Calculated properties

GW (G0W0@r²SCAN) predicts that Cu3Ga3SiSe8 (P-4) has a theoretical bandgap of 1.64 eV. MACE-MPA-0 (machine-learned potential) gives CuGeNO (Pmc21) a Hill-averaged shear modulus GH of 31.72 GPa, a Young's modulus (Voigt–Reuss–Hill average) of 79.61 GPa, a Poisson's ratio (Hill) of 0.255, an aggregate compressional wave velocity VP of 4.403 km/s, a speed of sound (shear waves, polycrystal) of 2.525 km/s and a Debye temperature from elastic constants of 347.6 K. HSE06 predicts that tetragonal AgY4Ga3 (P4/mmm, no. 123) has a theoretical bandgap of 0.00 eV. PET-OMAD-S (machine-learned potential) predicts that Nb2Ru (P-3m1) (at 6 GPa) has a lowest zone-centre optic mode frequency (negative when imaginary) of 161.5 1/cm.